{"compound": "amorphous In-Ga-O with In:Ga = 1:5", "system": "O atom (of a hydroxyl; neighbours Ga at 1.86 Å (which has 5 O), In at 2.26 Å (6 O); H at 0.982 Å; 0.98 Å from the defect) at interstitial H (charge +1; as a hydroxyl; nearest metals Ga at 2.3 Å, Ga at 2.5 Å, Ga at 2.7 Å, In at 2.9 Å and In at 3.1 Å)", "method": "r2SCAN meta-GGA", "remark": "not checked against measurements; a learned potential made the glass; without the cell's charged background, about 0.2 eV higher per unit of positive charge; with the core hole its sign may differ", "initial-state O 1s binding-energy shift (relative to its element's mean in the defect-free film) [eV]": 0.12, "initial-state O 1s binding-energy shift (relative to the same atom without the defect) [eV]": 0.84}
{"compound": "CH3CH2O adsorbed on the Rh(111) surface with 1.9 preadsorbed acetylacetonate ligands per nm²", "system": "1.57 nm² cell, acac: acetylacetonate", "method": "r2SCAN+rVV10//rev-vdW-DF2", "remark": "the same calculation in rev-vdW-DF2 missed its lab check on clean surfaces; the slab's lower magnetic state isn't used", "formation energy (against CH4(g), H2O(g) and H2(g)) [eV]": 1.30}